Simulation summary

According to r²SCAN ΔSCF on HSE06 geometries, the mean line of the regular N atoms inside the amorphous Si3N4 in a stack of amorphous Al2O3 on amorphous Si3N4 (remark: one small model of the interface) has a core-level N 1s binding energy (from the valence band maximum of amorphous Si3N4, calibrated to one measured line) of 396.55 eV. At the transition-state theory on r²SCAN+rVV10 level, the reaction NH2* + aniline → NHPh* + NH3 on amorphous Si$_{2}$N$_{2}$O surface model with NH$_{2}$, OH and NH groups at respective areal densities of 1.7, 3.4 and 3.4 nm⁻² (1.18 nm² cell, gas at 10 Pa) (remark: not checked against measurements; its edge-sharing tetrahedra may be unusually reactive; one patch of a glass that a learned potential made; the slab has a lower form) shows a Arrhenius activation energy of desorption of the gaseous product (250 °C) of 0.29 eV, a log10 of the prefactor of desorption of the gaseous product in s⁻¹ (250 °C) of 14.9 and a log10 of the rate constant of desorption of the gaseous product in s⁻¹ (250 °C) of 12.1.